Computed values

PBEsol+DMFT gives ClHSTi in R3m (keeping the ZrSHCl lattice) a maximum long-time d-shell magnetic moment in the paramagnetic phase of 0.000 μB and a largest instantaneous d-shell moment m_inst of 1.473 μB. PBEsol+DMFT gives Zr3TiO8 in P-43m (-2.4% biaxial strain in the (001) plane) a maximum long-time d-shell magnetic moment in the paramagnetic phase of 0.012 μB and a largest instantaneous d-shell moment m_inst of 1.183 μB. PBEsol+DMFT gives B2CoO6Sr2 in C2/m (-1.5% (001) biaxial strain) a maximum long-time d-shell magnetic moment in the paramagnetic phase of 2.863 μB and a largest instantaneous d-shell moment m_inst of 2.889 μB. PBEsol+DMFT predicts that Al4Co4Ir2NiPtTi4 in I-42m has a maximum long-time d-shell magnetic moment in the paramagnetic phase of 0.761 μB, a largest instantaneous d-shell moment m_inst of 1.561 μB and a m*/m_band of 2.094. PBEsol+DMFT predicts that Mo3N6TiV2 in P3m1 has a maximum long-time d-shell magnetic moment in the paramagnetic phase of 0.479 μB, a largest instantaneous d-shell moment m_inst of 1.782 μB and a m*/m_band of 1.371. PBEsol+DMFT predicts that Pb4ScTiZr4 in P4/m has a maximum long-time d-shell magnetic moment in the paramagnetic phase of 0.544 μB, a largest instantaneous d-shell moment m_inst of 1.740 μB and a m*/m_band of 1.115. PBEsol+DMFT predicts that Cl5InNb in Imma has a maximum long-time d-shell magnetic moment in the paramagnetic phase of 0.713 μB, a largest instantaneous d-shell moment m_inst of 1.659 μB and a m*/m_band of 1.772. PBEsol+DMFT predicts that BaCrNiO5Y in P4mm has a maximum long-time d-shell magnetic moment in the paramagnetic phase of 2.915 μB and a largest instantaneous d-shell moment m_inst of 3.090 μB. PBEsol+DMFT predicts that Cs2I6Ru in Fm-3m (keeping the Rb2RuI6 lattice) has a maximum long-time d-shell magnetic moment in the paramagnetic phase of 1.823 μB and a largest instantaneous d-shell moment m_inst of 2.188 μB. PBEsol+DMFT predicts that MnRh2S4 in Fd-3m has a maximum long-time d-shell magnetic moment in the paramagnetic phase of 4.685 μB and a largest instantaneous d-shell moment m_inst of 4.723 μB. PBEsol+DMFT gives BaO6Ru2Sr in P63/mmc (external pressure of 4 GPa) a maximum long-time d-shell magnetic moment in the paramagnetic phase of 0.658 μB, a largest instantaneous d-shell moment m_inst of 1.645 μB and a m*/m_band of 1.731. PBEsol+DMFT predicts that hcp Co (ε_[1-100] = -2.4%, uniaxial) has a maximum long-time d-shell magnetic moment in the paramagnetic phase of 0.612 μB, a largest instantaneous d-shell moment m_inst of 1.573 μB and a m*/m_band of 1.969.